{"formula": "Ca7Zr8Sb(BO3)16", "sg": "P-1, no. 2", "xc": "PBE0", "remark": "the magnetic order is undecided", "magnetic moment [μB/atom]": 0.01}
{"formula": "HfTi3O8", "sg": "P-1", "xc": "r²SCAN+rVV10", "magnetic moment [μB/atom]": 0.00}
{"formula": "Mg16ZrSn8Ge7P32", "sg": "I-4", "xc": "r²SCANh", "magnetic moment [μB/atom]": 0.00}
{"formula": "Tl2Ag2TiS4", "sg": "I-42m", "xc": "r²SCAN+rVV10", "magnetic moment [μB/atom]": 0.00}
{"formula": "BaVN2", "sg": "Cmce, no. 64", "xc": "r2SCAN", "magnetic moment [μB/atom]": 0.00}
{"formula": "MnGa7Mo8O32", "sg": "Fmm2", "xc": "HSE06", "remark": "the magnetic order is undecided", "magnetic moment [μB/atom]": 0.25}
{"formula": "BaSm2PtO5", "sg": "P4/mbm, no. 127", "xc": "r2SCAN", "remark": "4f moments left out", "magnetic moment [μB/atom]": 0.00}
{"formula": "Ni2TiSi", "sg": "Pnma", "xc": "r2SCAN", "magnetic moment [μB/atom]": 0.00}